trigonal ZrSn2O6 (P-31m) | r2SCAN | ρ_calc: 6.41 g cm⁻³ | energy above the convex hull of competing phases: 99 meV/atom | cohesive energy: 5.64 eV atom⁻¹
cubic ErGa3 (Pm-3m) | r2SCAN | ρ_calc: 8.42 g cm⁻³ | energy above the convex hull of competing phases: 14 meV/atom | electronic DOS g(EF): 0.40 per eV per atom
tetragonal BaZn2WN4 (I-42m) | LDA | ρ_calc: 7.76 g cm⁻³
Ag3GaTe2I2 (P-4m2) | r2SCAN+rVV10 | ρ_calc: 5.81 g cm⁻³ | energy above the convex hull of competing phases: 34 meV/atom | cohesive energy: 2.81 eV atom⁻¹
tetragonal Ta2OsPtSn2 (I-42d) | r2SCAN | ρ_calc: 13.59 g cm⁻³ | energy above the convex hull of competing phases: -33 meV/atom | cohesive energy: 6.48 eV atom⁻¹
tetragonal CaMg2Sn2 (I4/mmm) | r2SCAN | ρ_calc: 4.25 g cm⁻³ | energy above the convex hull of competing phases: 123 meV/atom | cohesive energy: 2.76 eV atom⁻¹ | electronic DOS g(EF): 0.29 per eV per atom
ferroelectric RDP (rubidium dihydrogen orthophosphate) | r2SCAN+rVV10 | ρ_calc: 2.93 g cm⁻³ | energy above the convex hull of competing phases: -16 meV/atom | cohesive energy: 4.55 eV atom⁻¹ [observed: RbH2PO4 (I-42d): density = 2.858 g/cm³ (298 K)]
KNbO3 (Pm-3m) | r2SCAN | ρ_calc: 4.68 g cm⁻³ | energy above the convex hull of competing phases: 9 meV/atom | cohesive energy: 5.93 eV atom⁻¹ [observed: density = 4.634 g/cm³ (cubic perovskite, calculated from crystal structure)]
La2BeN2 (I4/mmm) | PBE | ρ_calc: 6.32 g cm⁻³ | energy above the convex hull of competing phases: 7 meV/atom | cohesive energy: 5.60 eV atom⁻¹ | electronic DOS g(EF): 0.48 per eV per atom
tetragonal CaHgCl4 (I41/a) | r2SCAN+rVV10 | ρ_calc: 4.22 g cm⁻³ | cohesive energy: 3.17 eV atom⁻¹
cubic diyttrium trisulfide (Y2S3) (Ia-3), treated as non-magnetic | r2SCAN+rVV10 | ρ_calc: 3.59 g cm⁻³ | cohesive energy: 6.00 eV atom⁻¹ [observed: Y2S3 (P21/m): cohesive energy = 5.91 eV per atom (heats of formation); Y2S3 (monoclinic, P21/m): density = 3.87 g/cm³ (theoretical density)]
cubic Ba2CdH6 (Fm-3m) | LDA | ρ_calc: 5.23 g cm⁻³
rhombohedral NaCu2Ge (R-3m) | PBE | ρ_calc: 4.63 g cm⁻³ | energy above the convex hull of competing phases: 55 meV/atom | cohesive energy: 2.99 eV atom⁻¹ | electronic DOS g(EF): 0.34 per eV per atom
SrSiS2 (P21/m) | r2SCAN | ρ_calc: 2.70 g cm⁻³ | energy above the convex hull of competing phases: 93 meV/atom
trigonal CaY4Co2 (P-3m1) | r2SCAN | ρ_calc: 4.22 g cm⁻³ | energy above the convex hull of competing phases: 46 meV/atom | cohesive energy: 4.02 eV atom⁻¹ | electronic DOS g(EF): 0.60 per eV per atom
cubic MgNi3H (Pm-3m) | r2SCAN | ρ_calc: 6.88 g cm⁻³ | energy above the convex hull of competing phases: 47 meV/atom | cohesive energy: 3.71 eV atom⁻¹ | electronic DOS g(EF): 0.56 per eV per atom
SrPtGa6 (P4/mmm) | r2SCAN+rVV10 | ρ_calc: 7.60 g cm⁻³ | energy above the convex hull of competing phases: -7 meV/atom | cohesive energy: 3.84 eV atom⁻¹ | electronic DOS g(EF): 0.25 per eV per atom
ReOs (Pmma) | r2SCAN | ρ_calc: 21.82 g cm⁻³ | energy above the convex hull of competing phases: -16 meV/atom | cohesive energy: 7.93 eV atom⁻¹ | electronic DOS g(EF): 0.65 per eV per atom
α-lithium nitridovanadate | r2SCAN | ρ_calc: 2.37 g cm⁻³ | energy above the convex hull of competing phases: 8 meV/atom | cohesive energy: 3.82 eV atom⁻¹ [observed: Li7VN4 (fluorite superstructure, P-43n): density = 2.33 g/cm³ (X-ray diffraction)]
NaCa4Pb13Sb2 (P4/m) | r2SCAN | ρ_calc: 8.77 g cm⁻³ | energy above the convex hull of competing phases: 56 meV/atom | cohesive energy: 2.92 eV atom⁻¹ | electronic DOS g(EF): 0.47 per eV per atom
rhombohedral RbK2TbCl6 (R3) | r2SCAN | ρ_calc: 2.64 g cm⁻³
orthorhombic Fr2LiVO4 (Cmc21) | r2SCAN+rVV10 | ρ_calc: 6.10 g cm⁻³ | energy above the convex hull of competing phases: -28 meV/atom
hexagonal YSc3B2 (P6/mmm) | PBEsol | ρ_calc: 3.70 g cm⁻³ | electronic DOS g(EF): 0.77 per eV per atom
tetragonal LaAuAl (I41md) | r2SCAN | ρ_calc: 8.02 g cm⁻³ | cohesive energy: 4.42 eV atom⁻¹ | electronic DOS g(EF): 0.97 per eV per atom
tetragonal CaHfBi (P4/nmm) | r2SCAN | ρ_calc: 8.66 g cm⁻³ | energy above the convex hull of competing phases: 75 meV/atom | cohesive energy: 4.16 eV atom⁻¹ | electronic DOS g(EF): 0.29 per eV per atom
InNbOF4 (C2) | r2SCAN+rVV10 | ρ_calc: 4.55 g cm⁻³ | cohesive energy: 5.13 eV atom⁻¹
SrHgBi (P3m1), no spin | r2SCAN | ρ_calc: 8.36 g cm⁻³ | cohesive energy: 2.14 eV atom⁻¹ | electronic DOS g(EF): 0.466 per eV per atom
SrS2 (I4/mcm) | r2SCAN+D3 | ρ_calc: 3.56 g cm⁻³ | energy above the convex hull of competing phases: 5 meV/atom
TlBiMo2O8 (Ima2) | r2SCAN | ρ_calc: 6.01 g cm⁻³ | cohesive energy: 5.05 eV atom⁻¹
Pd5GaSn2 (I4/mcm) | r2SCAN | ρ_calc: 10.51 g cm⁻³ | energy above the convex hull of competing phases: 39 meV/atom | cohesive energy: 4.26 eV atom⁻¹ | electronic DOS g(EF): 0.26 per eV per atom
orthorhombic lead diiodate (Pb(IO3)2) (Pbcn) | r2SCAN+rVV10 | ρ_calc: 6.68 g cm⁻³ | cohesive energy: 3.23 eV atom⁻¹ [observed: density = 6.5 g/cm³ (orthorhombic, 298 K)]
cubic LiAg2Ge (Fm-3m) | r2SCAN | ρ_calc: 7.62 g cm⁻³ | energy above the convex hull of competing phases: 48 meV/atom | cohesive energy: 2.91 eV atom⁻¹ | electronic DOS g(EF): 0.24 per eV per atom